{"compound": "cubic monostrontium ruthenate", "space_group": "Pm-3m", "system": "at 2.5 GPa", "method": "PBEsol", "lattice parameter along the a axis [angstrom]": 3.894, "crystal density [g/cc]": 6.656, "average nearest-neighbour interatomic distance [angstrom]": 2.108, "shortest bond length from O to its first coordination sphere [angstrom]": 1.947, "distance from O to its farthest first-shell neighbor [angstrom]": 1.947, "relative volume change [%]": -1.260, "experiment": "SrRuO3 (orthorhombic perovskite, Pnma) at ambient pressure: density = 6518 kg/m³"}
{"compound": "strontium gallium tantalate", "space_group": "Fm-3m", "system": "+1% biaxial strain in the (110) plane", "method": "PBEsol", "crystal density [g/cc]": 6.975, "average nearest-neighbour interatomic distance [angstrom]": 2.135, "shortest bond length from Ta to its first coordination sphere [angstrom]": 1.978, "distance from Ta to its farthest first-shell neighbor [angstrom]": 1.986, "strain perpendicular to the (110) plane [%]": -0.700}
{"compound": "TaNbC2", "space_group": "Imm2", "method": "PBE", "formation enthalpy [eV/atom]": -0.2}
{"compound": "ScTaO4", "space_group": "P21", "method": "PBEsol", "shortest bond length from Ta to its first coordination sphere [angstrom]": 1.952, "distance from Ta to its farthest first-shell neighbor [angstrom]": 2.146}
{"compound": "S6Sn2Zr", "space_group": "C2/m", "system": "-2.25% biaxial strain in the (001) plane, other dimensions held", "method": "LDA", "CBM effective mass [m_e]": 0.63}
{"compound": "dicopper oxide", "space_group": "Pn-3m", "system": "+1.5% biaxial strain in the (001) plane, other dimensions held", "method": "PBEsol", "strain energy Es [meV per atom]": 4.172, "⟨σ∥⟩ (tension positive) [GPa]": 3.714}
{"compound": "lutetium disilicate", "space_group": "C2/m", "method": "PBE", "harmonic average of the effective mass of holes over crystal directions [m_e]": 2.801}
{"compound": "double perovskite AlO6SbSr2", "method": "HSE06", "calculated band gap [eV]": 3.5}
{"compound": "CGe2Sn3", "space_group": "I-4m2", "system": "+4.5% uniaxial strain along [110]", "method": "PBEsol", "average Poisson strain [%]": -1.404}
{"compound": "CuTe2Zn", "space_group": "Pmc2_1", "method": "HSE06", "calculated band gap [eV]": 0.0}
{"compound": "CsGaOSe", "space_group": "Pmm2", "system": "at 0.5 GPa", "method": "PBEsol", "distance from Se to its farthest first-shell neighbor [angstrom]": 2.420, "relative volume change [%]": -1.174}
{"compound": "H2O6Sb2Ti", "space_group": "P-3m1", "method": "MACE-MPA-0+D3(BJ) (machine-learned potential)", "formation enthalpy [eV/atom]": -1.3}
{"compound": "HfN4TiZr2", "space_group": "Imma", "system": "Imma order with 62% unlike pairs", "method": "LDA", "calculated band gap [eV]": 0.0}
{"compound": "PbSTeZn", "space_group": "Pmmn", "method": "PET-OMAD-S (machine-learned potential)", "lowest zone-center optical phonon frequency (negative if imaginary) [cm⁻¹]": -25.47}
{"compound": "Mg2STe6Zn5", "space_group": "R3m", "method": "PBE", "volume per atom [Å3/atom]": 29}
{"compound": "AlBiSb2Te6", "space_group": "R3m", "system": "+0.8% biaxial strain in the (0001) plane", "method": "optB88-vdW", "calculated band gap [eV]": 0.0}